Computed values

DFT (r2SCAN) predicts that Sr2HfGeO6 (space group P4/mmm) has an energy above hull of 69 meV/atom, a cohesive energy of 6.11 eV/atom, a density of 6.90 g/cm³ and a formation energy with spin-orbit coupling of -3.017 eV/atom.